Within LDA, willemite-II Si3N4 [I-43d, no. 220] (biaxial ε∥ = +1.5%, (001) plane) (remark: doubtful) is found to have a hole effective mass mh* harmonically averaged over directions of 1.329 mₑ.
K2InBiI6 [R3] was studied in r²SCAN, where its hole effective mass mh* harmonically averaged over directions equals 0.236 mₑ, its arithmetic mean of the Voigt and Reuss shear moduli equals 4.23 GPa, its Hill Young's modulus EH equals 11.42 GPa, its elastic stiffness c11 equals 18.72 GPa and its elastic stiffness c12 equals 11.22 GPa.
C14H9I [Pnma, no. 62] (pressure: 3 GPa) was studied in r²SCAN+D3(BJ) (remark: doubtful), where its hole effective mass mh* harmonically averaged over directions equals 2.076 mₑ.
BaTiO3 [Amm2] was studied in PBEsol+D3(BJ)-ATM (remark: doubtful), where its hole effective mass mh* harmonically averaged over directions equals 1.167 mₑ.
C6Cl4O6Ru2 [C2/m, no. 12] (pressure: 2 GPa) was studied in HSE06 (remark: doubtful), where its hole effective mass mh* harmonically averaged over directions equals 3.846 mₑ.
Within rev-vdW-DF2, GaS [R-3m] (-1.2% uniaxial strain along [11-20]) is found to have a hole effective mass mh* harmonically averaged over directions of 0.385 mₑ, a strain energy of 1.088 meV/atom and a σ (uniaxial, tension positive) of -1.213 GPa.
Within r²SCAN, CaSn2S3 [P-3m1, no. 164] is found to have a hole effective mass mh* harmonically averaged over directions of 0.206 mₑ, an arithmetic mean of the Voigt and Reuss shear moduli of 33.96 GPa, a Hill Young's modulus EH of 85.63 GPa, an elastic stiffness c11 of 100.5 GPa and an elastic stiffness c12 of 32.40 GPa.
Within TASK, ordered In0.1Ga0.1Al0.8As0.4P0.6 [Pm, no. 6] (biaxial ε∥ = -1.5%, (001) plane) is found to have a hole effective mass mh* harmonically averaged over directions of 0.372 mₑ.
Within r²SCAN+rVV10, SrPbZn2O2S2 [P3m1] (remark: doubtful) is found to have a hole effective mass mh* harmonically averaged over directions of 1.425 mₑ.
Within r²SCAN, beta-Ga2Se3 [Cc] is found to have a hole effective mass mh* harmonically averaged over directions of 0.405 mₑ.
Within HSE06, AuTlI4 [C2/m, no. 12] (remark: doubtful) is found to have a hole effective mass mh* harmonically averaged over directions of 1.451 mₑ.
Within r²SCAN+D3(BJ)-ATM, C2N2S2Se [Pnma, no. 62] (biaxial ε∥ = +2.4%, (001) plane) is found to have a hole effective mass mh* harmonically averaged over directions of 2.471 mₑ, a strain energy of 1.163 meV/atom and an average in-plane stress (tensile positive) of 0.405 GPa.
C4Br4S3 [P-1, no. 2] (biaxial ε∥ = +0.75%, (010) plane) was studied in r²SCAN+D3(BJ)-ATM (remark: doubtful), where its hole effective mass mh* harmonically averaged over directions equals 2.852 mₑ.
Within GGA-PBEsol, chalcopyrite AgInTe2 (pressure: 4 GPa) (remark: doubtful: the gap is so narrow that the bands may be inverted) is found to have a hole effective mass mh* harmonically averaged over directions of 0.076 mₑ.
Ca2NCl [R-3m, no. 166] ([1-100], [11-20] shear strain component = +3%) was studied in GGA-PBEsol (remark: doubtful), where its hole effective mass mh* harmonically averaged over directions equals 2.173 mₑ.
Within r²SCAN, AgCuAl2S4 [I-42m, no. 121] (+1.5% (001) biaxial strain, out-of-plane dimension fixed) is found to have a hole effective mass mh* harmonically averaged over directions of 0.724 mₑ, a strain energy of 4.592 meV/atom and an average in-plane stress (tensile positive) of 2.530 GPa.